Computed values

crystal  space group  method  result
Tl2MnSb2Se6  C2/m  r2SCAN+rVV10  nearest neighbours (Mn–Se) 2.60 Å; nearest neighbours (Sb–Se) 2.81 Å; nearest neighbours (Tl–Se) 3.16 Å
Pd5Cu2Ag5  C2/m, monoclinic  r2SCAN  formation energy -0.05 eV/atom